First-principles data

When calcium rhodium silicide (Ca₂Rh₃Si) (P6₃/mmc, no. 194) is calculated with r²SCAN, the mean Bader charge on calcium atoms is 1.29 e, the mean Bader charge on rhodium atoms is -0.98 e and the mean Bader charge on silicon atoms is 0.35 e.
We ran r2SCAN+rVV10 on potassium thallium cadmium chloride (KTlCd₂Cl₆) (C2/c, no. 15) and found that its mean Bader charge on potassium atoms is 0.87 e, its mean Bader charge on thallium atoms is 0.73 e, its mean Bader charge on cadmium atoms is 1.21 e and its mean Bader charge on chlorine atoms is -0.67 e.
When samarium iron germanide (SmFe₂Ge₂) (I4/mmm, no. 139) is calculated with r²SCAN, the mean Bader charge on samarium atoms is 1.52 e, the mean Bader charge on iron atoms is 0.18 e and the mean Bader charge on germanium atoms is -0.94 e.
When cesium thallium bismuth oxide (Cs₂TlBiO₄) (I-4, no. 82) is calculated with r²SCAN, the mean Bader charge on cesium atoms is 0.84 e, the mean Bader charge on thallium atoms is 1.37 e, the mean Bader charge on bismuth atoms is 1.81 e and the mean Bader charge on oxygen atoms is -1.21 e.
When the Ta-Ni-Cu compound TaNi₁₄Cu (P4/mmm, no. 123) is calculated with r²SCAN, the mean Bader charge on tantalum atoms is 1.29 e, the mean Bader charge on nickel atoms is -0.10 e and the mean Bader charge on copper atoms is 0.10 e.
When lithium manganese hafnium sulfide (Li₄Mn₃HfS₈) (R-3m, no. 166) is calculated with r²SCAN, the mean Bader charge on lithium atoms is 0.90 e, the mean Bader charge on manganese atoms is 1.34 e, the mean Bader charge on hafnium atoms is 2.27 e and the mean Bader charge on sulfur atoms is -1.24 e.
We ran r²SCAN on the La-Rh-Zn-In compound LaRhZnIn₃ (Pmma, no. 51) and found that its mean Bader charge on lanthanum atoms is 1.39 e, its mean Bader charge on rhodium atoms is -1.08 e, its mean Bader charge on zinc atoms is 0.08 e and its mean Bader charge on indium atoms is -0.13 e.
When Na2Cd2Se2S (C2/m) is calculated with r2SCAN+rVV10, the mean Bader charge on sodium atoms is 0.86 e, the mean Bader charge on cadmium atoms is 0.80 e, the mean Bader charge on selenium atoms is -1.03 e and the mean Bader charge on sulfur atoms is -1.26 e.
We ran r2SCAN+rVV10 on C₃₀H₁₀Eu₄O₂₆ (P-1, no. 2) and found that its mean Bader charge on europium atoms is 2.22 e, its mean Bader charge on hydrogen atoms is 0.33 e, its mean Bader charge on carbon atoms is 0.69 e and its mean Bader charge on oxygen atoms is -1.26 e.
When the V-Co-Pt compound V₂CoPt (P4/mmm, no. 123) is calculated with r²SCAN, the mean Bader charge on vanadium atoms is 0.98 e, the mean Bader charge on cobalt atoms is -0.34 e and the mean Bader charge on platinum atoms is -1.61 e.
When ScGeTe (P4/nmm, no. 129) is calculated with r²SCAN, the mean Bader charge on scandium atoms is 1.58 e, the mean Bader charge on germanium atoms is -0.58 e and the mean Bader charge on tellurium atoms is -1.00 e.
We ran r²SCAN on Ca2SiS4 (P21) and found that its mean Bader charge on calcium atoms is 1.56 e, its mean Bader charge on silicon atoms is 2.71 e and its mean Bader charge on sulfur atoms is -1.46 e.
We ran r2SCAN+U on yttrium chromium oxide (YCrO₄) (I4₁22, no. 98) and found that its mean Bader charge on yttrium atoms is 2.31 e, its mean Bader charge on chromium atoms is 2.11 e and its mean Bader charge on oxygen atoms is -1.11 e.
We ran r²SCAN on palladium gallium antimonide (Pd₉Ga₂Sb) (P4/mmm, no. 123) and found that its mean Bader charge on palladium atoms is -0.23 e, its mean Bader charge on gallium atoms is 0.68 e and its mean Bader charge on antimony atoms is 0.70 e.
We ran r²SCAN on chromium aluminum silicide (Cr₄Al₁₃Si₄) (F-43m, no. 216) and found that its mean Bader charge on chromium atoms is -1.60 e, its mean Bader charge on aluminum atoms is 1.00 e and its mean Bader charge on silicon atoms is -1.66 e.
When SrYSi4N7 (P63mc) is calculated with r²SCAN, the mean Bader charge on strontium atoms is 1.57 e, the mean Bader charge on yttrium atoms is 2.16 e, the mean Bader charge on silicon atoms is 3.14 e and the mean Bader charge on nitrogen atoms is -2.33 e.